First-principles data

## ZrBeSi (space group P63/mmc)
phonons alone in r2SCAN, at 300 K results
mean free path of electrons at 300 K in r2SCAN: 31.4 nm

## LaIn2Sn (space group P4/mmm)
phonons alone in r2SCAN, at 300 K results
mean free path of electrons at 300 K in r2SCAN: 7.6 nm

## Zr3SiN (space group Cmcm)
phonons alone in r2SCAN, at 300 K results
mean free path of electrons at 300 K in r2SCAN: 6.2 nm

## ThLuP2 (space group P4/mmm)
phonons alone in r2SCAN, at 300 K results
mean free path of electrons at 300 K in r2SCAN: 12.8 nm